| compound | symmetry | case | theory | result | measured |
|---|---|---|---|---|---|
| rutile-type SiO2 | - | under uniaxial strain of +3% in the [100] direction | PBE+D2 | average electronic part of the relative permittivity 3.462 | unstrained SiO2 (amorphous): electronic permittivity = 2.1 |
| CrF3 | R-3c | spins alternating (10-10) planes | PBEsol | mass density 3.900 g/cm^3; mean nearest-neighbour (NN) spacing 1.905 Å | CrF3 (R-3c): density = 3.8 g/cm³ (288 to 298 K) |